According to OFR2, Ta substituting for Bi in rhombohedral Bi [R-3m] (1 in 32) (remark: doubtful) has a density of states within about 0.4 eV of the Fermi energy of 0.404 states/eV per atom.

According to DFT (PBEsol), orthorhombic BaInAs [No. 62] has a density of states within about 0.4 eV of the Fermi energy of 0.222 states/eV per atom.

According to DFT (PBEsol), orthorhombic TiNb2Si6 [No. 21] has a density of states within about 0.4 eV of the Fermi energy of 0.293 states/eV per atom.

At the r2SCAN meta-GGA level, a substitutional Na impurity at the Sr site in tetragonal SrCa2Cu2 [No. 127] (1 in 6) shows a density of states within about 0.4 eV of the Fermi energy of 0.654 states/eV per atom.